Calculated properties

## amorphous oxide of In and Zn in the atomic ratio 2:1, O atom (bonded to 3 In at 2.07 to 2.20 Å), pristine, quenched model 5
LAK on r2SCAN geometries results
remark: such values missed their lab check; a learned potential made the glass; the sign means little, as η is near 1
quadrupole coupling C_Q of ¹⁷O: 3.04 MHz

## amorphous oxide of In and Ga in the atomic ratio 1:5, O atom (bonded to 1 In and 2 Ga; 1.79 Å from the defect) at interstitial H (charge -1; as a hydroxyl; nearest metals Ga at 2.4 Å, In at 2.6 Å, Ga at 2.7 Å, Ga at 2.9 Å and Ga at 2.9 Å)
HSE06 on r2SCAN geometries results
remark: such values missed their lab check; a learned potential made the glass; metals trap two of the electrons, and in HSE06 such forms are almost never as stable as charge +1
quadrupole coupling C_Q of ¹⁷O: -3.78 MHz

## amorphous oxide of In and Ga in the atomic ratio 1:1, O atom (bonded to 2 In and 2 Ga at 1.85 to 2.31 Å), pristine, quenched model 8
r2SCAN with semicore states results
remark: such values missed their lab check; a learned potential made the glass
quadrupole coupling C_Q of ¹⁷O: -1.65 MHz

## amorphous In-Ga-Zn oxide (In:Ga:Zn = 2:1:3), O atom (bonded to 4 Zn at 1.86 to 2.14 Å), defect-free, quenched sample 3
LAK on r2SCAN geometries results
remark: such values missed their lab check; a learned potential made the glass
quadrupole coupling C_Q of ¹⁷O: 2.25 MHz

## amorphous In-Ga-Zn oxide (In:Ga:Zn = 1:3:6), O atom (bonded to 4 Zn; 3.05 Å from the defect) at interstitial H (charge -1; as a hydroxyl; nearest metals Ga at 2.3 Å, Zn at 2.3 Å, Zn at 2.6 Å, Zn at 2.7 Å and Zn at 2.8 Å)
r2SCAN meta-GGA results
remark: such values missed their lab check; a learned potential made the glass; metals trap two of the electrons, and in HSE06 such forms are almost never as stable as charge +1
quadrupole coupling C_Q of ¹⁷O: -2.13 MHz
field-gradient asymmetry η: 0.66

## amorphous oxide of In and Ga in the atomic ratio 1:2, O atom (bonded to 1 In and 2 Ga; 2.87 Å from the defect) at an O vacancy with one H 3.6 Å away (charge -1; as H on metal; the missing O was bonded to 1 In and 2 Ga; the metals nearest to the vacant site are In at 1.5 Å, Ga at 1.7 Å, In at 2.5 Å, Ga at 3.0 Å and Ga at 3.3 Å)
LAK on r2SCAN geometries results
remark: such values missed their lab check; a learned potential made the glass; metals trap two of the electrons, and in HSE06 such forms are almost never as stable as charge +1
quadrupole coupling C_Q of ¹⁷O: 4.84 MHz

## amorphous oxide of Ga and Zn in the atomic ratio 1:1, O atom (bonded to 3 Ga at 1.84 to 1.91 Å), pristine, quenched model 3
LAK on r2SCAN geometries results
remark: such values missed their lab check; a learned potential made the glass
quadrupole coupling C_Q of ¹⁷O: 5.13 MHz

## amorphous In-Ga-Zn oxide (In:Ga:Zn = 1:4:1), O atom (bonded to 2 Ga and 1 Zn; 2.54 Å from the defect) at an O vacancy holding one H (charge -1; as H on metal; the missing O was bonded to 3 Ga and 1 Zn; nearest metals Ga at 1.5 Å, Ga at 1.8 Å, Zn at 2.2 Å, Ga at 2.4 Å and Zn at 3.4 Å)
HSE06 on r2SCAN geometries results
remark: such values missed their lab check; a learned potential made the glass; it may ionize in a larger cell; metals trap two of the electrons, and in HSE06 such forms are almost never as stable as charge +1
quadrupole coupling C_Q of ¹⁷O: 5.83 MHz

## amorphous InGaZnO4 cooled from the melt at 3 K/ps, O atom (bonded to 1 In, 1 Ga and 1 Zn; 3.92 Å from the defect) at interstitial H (charge +1; as a hydroxyl; nearest metals Ga at 2.5 Å, In at 2.7 Å, Ga at 2.9 Å, In at 3.1 Å and Zn at 3.1 Å)
HSE06 on r2SCAN geometries results
remark: such values missed their lab check; a learned potential made the glass
quadrupole coupling C_Q of ¹⁷O: 5.12 MHz

## non-crystalline Ga2O3, O atom (bonded to 4 Ga; 3.63 Å from the defect) at an O vacancy (charge 0; the missing O was bonded to 3 Ga; nearest metals Ga at 1.7 Å, Ga at 1.7 Å, Ga at 2.1 Å, Ga at 3.1 Å and Ga at 3.2 Å)
HSE06 on r2SCAN geometries results
remark: such values missed their lab check; a learned potential made the glass; the sign means little, as η is near 1
quadrupole coupling C_Q of ¹⁷O: -2.38 MHz

## amorphous indium gallium zinc oxide with an atomic ratio of In:Ga:Zn = 3:2:1, O atom (bonded to 2 In, 1 Ga and 1 Zn; to 1 In, 1 Ga and 1 Zn without the defect; 3.34 Å from the defect) at an O vacancy (charge +2; the missing O was bonded to 1 In and 2 Ga; nearest metals Ga at 1.7 Å, In at 2.3 Å, Ga at 2.9 Å, Ga at 3.0 Å and In at 3.5 Å)
LAK on r2SCAN geometries results
remark: such values missed their lab check; a learned potential made the glass
quadrupole coupling C_Q of ¹⁷O: 2.35 MHz

## amorphous Ga-Zn oxide (Ga:Zn = 1:5), O atom (bonded to 2 Ga and 2 Zn; 3.73 Å from the defect) at an O vacancy holding one H (charge +1; as H on metal; the missing O was bonded to 1 Ga and 3 Zn; nearest metals Zn at 1.9 Å, Ga at 2.0 Å, Zn at 2.0 Å, Zn at 2.4 Å and Zn at 3.1 Å)
HSE06 on r2SCAN geometries results
remark: such values missed their lab check; a learned potential made the glass
quadrupole coupling C_Q of ¹⁷O: 4.29 MHz

## amorphous Ga-Zn oxide (Ga:Zn = 1:2), O atom (bonded to 1 Ga and 3 Zn; 3.86 Å from the defect) at an O vacancy holding one H (charge +1; as H on metal; the missing O was bonded to 2 Ga and 1 Zn; nearest metals Zn at 1.9 Å, Ga at 2.0 Å, Ga at 2.4 Å, Zn at 3.2 Å and Ga at 3.3 Å)
r2SCAN meta-GGA results
remark: such values missed their lab check; a learned potential made the glass
quadrupole coupling C_Q of ¹⁷O: -2.11 MHz
field-gradient asymmetry η: 0.86

## amorphous indium gallium zinc oxide with an atomic ratio of In:Ga:Zn = 3:1:1, O atom (bonded to 3 In; 3.58 Å from the defect) at an O vacancy holding one H (charge -1; as H on metal; the missing O was bonded to 2 In and 2 Zn; nearest metals Zn at 1.7 Å, In at 2.2 Å, Zn at 2.3 Å, In at 2.6 Å and Zn at 3.7 Å)
r2SCAN meta-GGA results
remark: such values missed their lab check; a learned potential made the glass; it may ionize in a larger cell; metals trap two of the electrons, and in HSE06 such forms are almost never as stable as charge +1
quadrupole coupling C_Q of ¹⁷O: 5.26 MHz
field-gradient asymmetry η: 0.04

## amorphous In-Ga-Zn oxide (In:Ga:Zn = 5:1:3), O atom (bonded to 2 In and 1 Ga; 3.79 Å from the defect) at an O vacancy with one H 3.7 Å away (charge +1; as H on metal; the missing O was bonded to 3 In and 1 Zn; the metals nearest to the vacant site are Zn at 1.6 Å, In at 2.1 Å, In at 2.6 Å, Zn at 3.0 Å and In at 3.0 Å)
HSE06 on r2SCAN geometries results
remark: such values missed their lab check; a learned potential made the glass
quadrupole coupling C_Q of ¹⁷O: 3.85 MHz

## amorphous indium gallium zinc oxide with an atomic ratio of In:Ga:Zn = 2:1:2, O atom (neighbours Ga at 1.85 Å (which has 4 O), Zn at 2.04 Å (3 O), In at 2.18 Å (5 O), Zn at 2.43 Å (5 O); 3.59 Å from the defect) at an O vacancy with one H 3.5 Å away (charge -1; as H on metal; the missing O was bonded to 2 In and 1 Zn; the metals nearest to the vacant site are In at 1.6 Å, Zn at 1.7 Å, Zn at 1.8 Å, In at 3.6 Å and Zn at 4.0 Å)
LAK on r2SCAN geometries results
remark: such values missed their lab check; a learned potential made the glass; metals trap two of the electrons, and in HSE06 such forms are almost never as stable as charge +1
quadrupole coupling C_Q of ¹⁷O: 3.47 MHz
field-gradient asymmetry η: 0.81

## amorphous oxide of In and Zn in the atomic ratio 1:1, O atom (bonded to 3 In and 1 Zn; 3.57 Å from the defect) at interstitial H (charge +1; as a hydroxyl; nearest metals Zn at 2.5 Å, Zn at 2.5 Å, In at 2.7 Å, In at 3.0 Å and In at 3.0 Å)
LAK on r2SCAN geometries results
remark: such values missed their lab check; a learned potential made the glass
quadrupole coupling C_Q of ¹⁷O: 2.74 MHz

## amorphous indium gallium zinc oxide with an atomic ratio of In:Ga:Zn = 10:1:1, O atom (bonded to 3 In at 2.03 to 2.10 Å), pristine, quenched model 7
r2SCAN with semicore states results
remark: such values missed their lab check; a learned potential made the glass; the sign means little, as η is near 1
quadrupole coupling C_Q of ¹⁷O: 4.04 MHz

## amorphous oxide of In and Zn in the atomic ratio 5:1, O atom (bonded to 4 In; 2.93 Å from the defect) at interstitial H (charge -1; as H on metal; nearest metals Zn at 1.8 Å, In at 2.0 Å, In at 3.3 Å, In at 3.3 Å and In at 3.4 Å)
HSE06 on r2SCAN geometries results
remark: such values missed their lab check; a learned potential made the glass; usually not the lowest form at this charge
quadrupole coupling C_Q of ¹⁷O: -3.33 MHz

## amorphous oxide of Ga and Zn in the atomic ratio 2:1, O atom (bonded to 3 Ga; 2.97 Å from the defect) at an O vacancy holding two H (charge 0; as two H on metals; the missing O was bonded to 2 Ga and 2 Zn; nearest metals Ga at 2.2 Å, Ga at 2.4 Å, Zn at 2.5 Å, Zn at 2.6 Å and Ga at 3.6 Å)
LAK on r2SCAN geometries results
remark: such values missed their lab check; a learned potential made the glass; the sign means little, as η is near 1
quadrupole coupling C_Q of ¹⁷O: 4.42 MHz

## amorphous oxide of In and Zn in the atomic ratio 1:2, O atom (bonded to 2 In and 2 Zn; 3.19 Å from the defect) at interstitial H (charge -1; as a hydroxyl; nearest metals Zn at 2.5 Å, In at 2.8 Å, Zn at 2.9 Å, Zn at 3.1 Å and In at 3.1 Å)
LAK on r2SCAN geometries results
remark: such values missed their lab check; a learned potential made the glass; it may ionize in a larger cell; metals trap two of the electrons, and in HSE06 such forms are almost never as stable as charge +1
quadrupole coupling C_Q of ¹⁷O: 2.14 MHz

## amorphous indium gallium zinc oxide with an atomic ratio of In:Ga:Zn = 1:2:1, O atom (bonded to 1 In and 3 Ga; 3.86 Å from the defect) at interstitial H (charge -1; as a hydroxyl; nearest metals Ga at 2.5 Å, Ga at 2.5 Å, Ga at 2.8 Å, In at 2.8 Å and In at 3.0 Å)
LAK on r2SCAN geometries results
remark: such values missed their lab check; a learned potential made the glass; it may ionize in a larger cell; metals trap two of the electrons, and in HSE06 such forms are almost never as stable as charge +1; includes a lasting rearrangement of the glass; the sign means little, as η is near 1
quadrupole coupling C_Q of ¹⁷O: -1.31 MHz

## amorphous indium gallium zinc oxide with an atomic ratio of In:Ga:Zn = 1:1:4, O atom (bonded to 2 In and 2 Zn; 3.69 Å from the defect) at interstitial H (charge +1; as a hydroxyl; nearest metals Zn at 2.4 Å, Ga at 2.4 Å, Zn at 2.6 Å, In at 2.7 Å and Ga at 3.3 Å)
r2SCAN meta-GGA results
remark: such values missed their lab check; a learned potential made the glass; includes a lasting rearrangement of the glass
quadrupole coupling C_Q of ¹⁷O: -1.96 MHz
field-gradient asymmetry η: 0.66

## amorphous oxide of In and Ga in the atomic ratio 2:1, O atom (bonded to 3 In and 1 Ga; 3.63 Å from the defect) at an O vacancy with one H 2.8 Å away (charge -1; as H on metal; the missing O was bonded to 2 In and 2 Ga; the metals nearest to the vacant site are In at 1.8 Å, Ga at 1.9 Å, In at 2.2 Å, Ga at 2.5 Å and Ga at 3.6 Å)
LAK on r2SCAN geometries results
remark: such values missed their lab check; a learned potential made the glass; metals trap two of the electrons, and in HSE06 such forms are almost never as stable as charge +1; includes a lasting rearrangement of the glass; the sign means little, as η is near 1
quadrupole coupling C_Q of ¹⁷O: -3.54 MHz